Within HSE06-D3(BJ)//r2SCAN+rVV10, a neutral Zn atom on In's site in clean InAs(111)B-(2×2) surface (periodic surface cell, 1.92 nm²) (remark: r2SCAN+rVV10 missed its lab check) is found to have a segregation energy from the sixth atomic layer to the second atomic layer (negative if favourable) of 0.05 eV and a segregation energy from the sixth atomic layer to the fourth atomic layer (negative if favourable) of 0.04 eV.
Within RPBE//r2SCAN+rVV10, a neutral P atom on N's site in H-terminated GaN(0001) (three out of four top-layer atoms carry H, 1.05 nm² simulation cell) (remark: r2SCAN+rVV10 missed its lab check) is found to have a segregation energy from the sixth atomic layer to the second atomic layer (negative if favourable) of -1.02 eV.
Within RPBE//r2SCAN+rVV10, a neutral N atom on Si's site in Si(110)-Cl surface (periodic surface cell, 1.25 nm²) (remark: r2SCAN+rVV10 missed its lab check; includes a rearrangement of the surface; includes the strain of a crowded layer) is found to have a segregation energy from the sixth atomic layer to the second atomic layer (negative if favourable) of -0.61 eV, a segregation energy from the sixth atomic layer to the third atomic layer (negative if favourable) of -0.10 eV and a segregation energy from the sixth atomic layer to the fourth atomic layer (negative if favourable) of -0.05 eV.
Within rev-vdW-DF2//r2SCAN+rVV10, a neutral Te atom on Ge's site in H-covered Ge(110) (1.36 nm² cell) (remark: r2SCAN+rVV10 missed its lab check; includes a rearrangement of the surface) is found to have a segregation energy from the sixth atomic layer to the second atomic layer (negative if favourable) of -0.93 eV.
A neutral Ga atom on In's site in clean InAs(111)B-(2×2) surface (periodic surface cell, 1.92 nm²) was studied in RPBE//r2SCAN+rVV10 (remark: r2SCAN+rVV10 missed its lab check), where its segregation energy from the sixth atomic layer to the second atomic layer (negative if favourable) equals -0.15 eV and its segregation energy from the sixth atomic layer to the fourth atomic layer (negative if favourable) equals 0.06 eV.